When ReS8Ti2W [No. 187] (under biaxial strain of +1.6% in the (0001) plane) is calculated with DFT-PBE (remark: doubtful: the average over energy may be far from the value at the Fermi level itself, and can even change the other way), the near-Fermi-level density of states (DOS, window half-width ≈ 0.4 eV) is 0.366 states/eV per atom.